First-principles data

With r2SCAN, we obtain for an interstitial hydrogen impurity at the (101) twin interface in C54 TiSi2 (2.49 at./nm² of solute, a < b < c) (remark: the solute's site lies off the boundary plane) a minimum H-Si distance of 1.79 Å, a minimum H-Ti distance of 1.84 Å, a Bader partial charge on the H solute of -0.67 e and an expansion normal to the boundary relative to the clean boundary of 0.04 Å.

Calculations on H in an interstitial position in zirconium silicide (ZrSi2) (space group Cmcm, no. 63) (another low-energy site, H with 1 Si and 2 Zr neighbors, 1.47 Å from the nearest ideal Si lattice position) with r2SCAN yield a minimum H-Si distance of 1.62 Å and a minimum H-Zr distance of 2.03 Å.